Calculated properties

Compound, Symmetry, Case, Method, Remark, Result
La₂FePd₃As₄, C222, -, PBEsol+DMFT, not the ground state, largest lasting moment of a d shell in the paramagnet 2.078 μB; largest instantaneous moment of a d shell 2.425 μB
Pd3PtSi8, C2/m, -, PBEsol, -, energy of mixing from PtSi2 and PdSi2 in the Pnnm structure 0.016 meV/atom
BaMnAlIn2, P4/mmm, -, PET-OMat-S (machine-learned potential), doubtful: the cell and its end members may not have kept one structure, energy of mixing from BaMnAl3 and BaMnIn3 in the Pm-3m structure 23.13 meV/atom
FeRh₂Ge, -, "film with its surfaces parallel to the (100) planes, approximately 8 Å thick, indexed in the ordered unit cell, with Ru on the outermost Fe sites", PBEsol, -, work function 4.79 eV